Calculated properties

Compound; Symmetry; Case; Method; Remark; Result
Ca5ZnO6; P-3m1, no. 164; -; r2SCAN; -; direction-averaged hole mass mh (harmonic mean) 0.954 m_e
CdMgSn2O6; R3, no. 146; -2.4% equibiaxial strain in (11-20); r²SCAN+D3(BJ); -; direction-averaged hole mass mh (harmonic mean) 2.123 m_e
Ge3Si3N8; Pm, no. 6; +0.75% equibiaxial strain in (001); r2SCAN; -; "direction-averaged hole mass mh (harmonic mean) 1.221 m_e; energy difference ΔE with respect to the unstrained lattice 1.504 meV per atom; average in-plane stress (σxx + σyy)/2 (tensile > 0) 3.099 GPa"
CsKGe2Cl6; P4/mmm; on the lattice of CsRbGe2Cl6; PBE; -; direction-averaged hole mass mh (harmonic mean) 0.067 m_e
SnSSe; Cm, no. 8; +1% equibiaxial strain in (001); r²SCAN+D3(BJ); -; "direction-averaged hole mass mh (harmonic mean) 0.462 m_e; energy difference ΔE with respect to the unstrained lattice 1.058 meV per atom; average in-plane stress (σxx + σyy)/2 (tensile > 0) 0.711 GPa"
Sn2SiGeO8; Imm2, no. 44; -; r2SCAN; -; direction-averaged hole mass mh (harmonic mean) 1.393 m_e
AlGa3O6; R3, no. 146; -1.5% equibiaxial strain in (0001); LDA; -; "direction-averaged hole mass mh (harmonic mean) 1.359 m_e; energy difference ΔE with respect to the unstrained lattice 6.725 meV per atom; average in-plane stress (σxx + σyy)/2 (tensile > 0) -7.915 GPa"
ideal β-cristobalite germania; -; -; PBEsol; doubtful; direction-averaged hole mass mh (harmonic mean) 1.881 m_e
Sr2HfTiO6; Pmm2, no. 25; -3% equibiaxial strain in (001); r2SCAN; doubtful; direction-averaged hole mass mh (harmonic mean) 1.359 m_e
BiSbTe3; -; two-dimensional (2D) nanosheet, biaxial strain ε∥ = +0.5%; PBEsol; -; "direction-averaged hole mass mh (harmonic mean) 0.488 m_e; energy difference ΔE with respect to the unstrained lattice 0.351 meV per atom; mean in-plane stress (σxx + σyy)/2 (negative in compression) 0.362 N/m"
InGaO3; R3c, no. 161; -1.5% equibiaxial strain in (11-20); PBE; doubtful; direction-averaged hole mass mh (harmonic mean) 1.540 m_e
GeSiO4; P-6m2, no. 187; -; PBE; doubtful; direction-averaged hole mass mh (harmonic mean) 1.898 m_e
CdZnGeO4; Imma; -; PBE; doubtful; direction-averaged hole mass mh (harmonic mean) 2.801 m_e
GeSi11; Pmm2; -; optB88-vdW; -; "direction-averaged hole mass mh (harmonic mean) 0.221 m_e; VRH shear modulus G 63.66 GPa; aggregate Young's modulus Y (VRH) 153.1 GPa; Poisson's ratio (Voigt–Reuss–Hill average) 0.202; Vickers hardness HV from an empirical formula 9.613 GPa"
Cr2GeO4F2; Pnma, no. 62; cell parameters taken from V2GeO4F2; r²SCAN+rVV10; doubtful; direction-averaged hole mass mh (harmonic mean) 5.878 m_e
rutile ZnF2; P42/mnm; +1.6% uniaxial strain along [100], other dimensions held; mBJ; -; direction-averaged hole mass mh (harmonic mean) 2.857 m_e